Calculated properties

DFT (PBEsol) gives simple cubic Sn a ⟨vF⟩ of 13.38 10⁵ m/s.
DFT (PBEsol) predicts that EuGeN2 (space group P3m1) has a ⟨vF⟩ of 0.947 10⁵ m/s and a largest local spin magnetic moment μ_spin of 6.380 Bohr magnetons.
rev-vdW-DF2 predicts that Mn2PBr (space group R3m) has a ⟨vF⟩ of 2.029 10⁵ m/s and a largest local spin magnetic moment μ_spin of 3.467 Bohr magnetons.
DFT (PBE) gives RhNiCuAl (space group P4mm) (remark: doubtful) a ⟨vF⟩ of 2.933 10⁵ m/s.
DFT (PBEsol) predicts that TaInO2 (space group R-3m) (pressure: 15 GPa) (remark: doubtful) has a ⟨vF⟩ of 6.869 10⁵ m/s.
DFT-LDA predicts that PtZn (space group P63/mmc) (on the lattice of PtSn) has a ⟨vF⟩ of 4.287 10⁵ m/s.
DFT-LDA gives NbVCB (space group R3m) a ⟨vF⟩ of 3.777 10⁵ m/s.
WC predicts that CuIr (space group Pm-3m) has a ⟨vF⟩ of 3.298 10⁵ m/s and a degree of spin polarisation around EF of -1.83 %.
r2SCAN meta-GGA predicts that SnCdSe2 (space group P4/mmm) (-2.4% uniaxial strain along [001]) (remark: doubtful) has a ⟨vF⟩ of 7.322 10⁵ m/s.
DFT (PBE) predicts that PbSiBi2 (space group P3m1) has a ⟨vF⟩ of 7.072 10⁵ m/s.
DFT (PBEsol) gives LiC (space group P63/mmc) a ⟨vF⟩ of 4.543 10⁵ m/s and a relative energy E_rel (reference: Immm structure) of 2073 meV atom⁻¹.
r2SCAN meta-GGA gives In2NSb (space group R3m) (+1.5% axial strain in the [11-20] direction) (remark: doubtful) a ⟨vF⟩ of 4.832 10⁵ m/s.